First-principles data

thermal ALD of Al3Sc on Al/Sc-terminated Al3Sc(111) from ScBr3, then AlH3(N(CH3)3), doses: 10 Pa for 2 s then 100 Pa for 10 s, with 5 s purges
functional: a mean-field microkinetic model on optB88-vdW//rev-vdW-DF2 (worse than guessing on published processes)
remark: this model missed its lab check; saturation is unsure, as dense layers rebuild the surface; the cycles deposit an excess of the co-reactant's metal, off the film's composition, with solid AlN favoured; the co-reactant alone keeps depositing its own metal
net areal density of Al atoms added per cycle at 400 °C: 150 atoms/nm²
net areal density of Sc atoms added per cycle at 400 °C: 3.1 atoms/nm²

thermal ALD of Al3Ti on Al-terminated Al3Ti(110) from Ti(CH3)2Cp2, then Al(CH3)3, then H2, doses: 10 Pa for 2 s then 100 Pa for 10 s then 100 Pa for 10 s, with 5 s purges
functional: a mean-field microkinetic model on RPBE//rev-vdW-DF2 (worse than guessing on published processes)
remark: this model missed its lab check; the model has no sink for the precursor's carbon, so any that stays limits growth; saturation is unsure, as dense layers rebuild the surface; no growth of Al3Ti, with solid C favoured; that may be false, as this functional puts deposition too far uphill; the co-reactant alone keeps depositing its own metal; not yet steady
net areal density of Al atoms added per cycle at 300 °C: 0.16 atoms/nm²
net areal density of Ti atoms added per cycle at 300 °C: 0.00 atoms/nm²